DFT-r2SCAN gives triclinic Ca4Co3C5 (P-1, #2) a net magnetic moment μ of 0.00 μ_B/atom.
r²SCAN+rVV10 predicts that monoclinic In2CrZr2Se6 (C2/m, #12) has a net magnetic moment μ of 0.00 μ_B/atom.
DFT-r2SCAN predicts that tetragonal Gd3Al2 (P4_2/mnm, #136) has a net magnetic moment μ of 4.95 μ_B/atom. In the lab, Gd3Al2 (phase not stated) shows a saturation moment per atom of 4.26 μB.
DFT-r2SCAN predicts that monoclinic Ca8ZnSn2 (C2/m, #12) has a net magnetic moment μ of 0.10 μ_B/atom.
r²SCAN+U gives orthorhombic Mo2O3F (Cmcm, #63) a net magnetic moment μ of 0.83 μ_B/atom.
DFT-r2SCAN predicts that rhombohedral KTiS2 (R-3m, #166) has a net magnetic moment μ of 0.00 μ_B/atom.
DFT-r2SCAN gives triclinic KMnTiS3 (P-1, #2) a net magnetic moment μ of 0.00 μ_B/atom.
DFT-r2SCAN gives tetragonal La2Cu (I4/mmm, #139) a net magnetic moment μ of 0.40 μ_B/atom.
r²SCAN+U predicts that tetragonal La3YCu2O8 (P4mm, #99) has a net magnetic moment μ of 0.00 μ_B/atom.
DFT-r2SCAN gives triclinic La3PtCu (P-1, #2) a net magnetic moment μ of 0.05 μ_B/atom.
DFT-r2SCAN gives La4Y5 (I4/mmm) a net magnetic moment μ of 0.09 μ_B/atom.
r²SCAN+U gives Co3(PO4)4 (P21/c) a net magnetic moment μ of 0.22 μ_B/atom.
DFT-r2SCAN predicts that MgCoIr (Imma) has a net magnetic moment μ of 0.00 μ_B/atom.
DFT-r2SCAN gives cubic Mn3Co8Si5 (Pm-3m, #221) a net magnetic moment μ of 1.06 μ_B/atom.
r²SCAN+U predicts that UBrF2 (Cmcm) has a net magnetic moment μ of 0.75 μ_B/atom.
DFT-r2SCAN gives monoclinic LiAg3Np2S6 (C2/m, #12) a net magnetic moment μ of 0.00 μ_B/atom.